DFT results

DFT (PBE) predicts that SrHfSb6 (#8) has an a-axis length of 9.456 Å, a b-axis length of 8.571 Å, a unit-cell edge length c of 6.005 Å, a crystal density of 7.113 g cm⁻³, a mean nearest-neighbour distance of 2.984 Å and an angle between the a and c axes of the conventional cell of 107.0 deg.